First-principles data

r2SCAN gives a (100)-oriented TlIn₄I₅ surface in Immm (9.6 Å film) a theoretical lowest direct band-gap energy E_dir of 2.408 eV.

HSE06 predicts that the (11-20) surface of GaAl4AsSb4 in R3m (4.3 Å film) has a theoretical lowest direct band-gap energy E_dir of 2.236 eV.

HISS+SOC gives InGaNAs in Pmc2₁ a theoretical lowest direct band-gap energy E_dir of 0.768 eV.

PBEsol predicts that a film, in (112̄0) orientation, of KZnP (about 8 Å thick, with Na for the outermost K) has a theoretical lowest direct band-gap energy E_dir of 1.522 eV.

HSE06+D3 gives a two-dimensional (2D) nanosheet of SrI₂ in R3̄m (2 layers) a theoretical lowest direct band-gap energy E_dir of 5.338 eV and a harmonic mean of the directional hole effective masses of 3.665 m_0.

HISS gives a (100)-oriented NaAg₂AsO₄ surface in I4̄2m (9.9 Å film) a theoretical lowest direct band-gap energy E_dir of 3.011 eV.

LDA predicts that a (010)-oriented SrZn₂F₆ surface in C2/m (4.0 Å film) has a theoretical lowest direct band-gap energy E_dir of 5.179 eV.

HSE06 predicts that a (100)-oriented Na₂BaSiSe₄ surface in I4̄2m (11.1 Å film) has a theoretical lowest direct band-gap energy E_dir of 3.095 eV.